Task: estimate the transition-state theory on HSE06-D3(BJ)//r2SCAN+rVV10 result for the reaction Ru(dmbd)(CO)3 → Ru(dmbd)(CO)2* + CO (Ru(dmbd)(CO)3 = tricarbonyl(2,3-dimethylbutadiene)ruthenium) on Mo native oxide, modeled as a-MoO3 with 4.1 OH/nm² (10 Pa gas pressure, 1.46 nm² cell) (remark: r2SCAN+rVV10 missed its lab check on sticking probabilities; an approximate top, which may be no true saddle; its electronic state is in doubt; one patch of a glass that a learned potential made).
Answer: log kb (base 10, backward reaction, s⁻¹) at 250 °C 9.9 and base-10 logarithm of the reactive sticking coefficient, 250 °C -8.9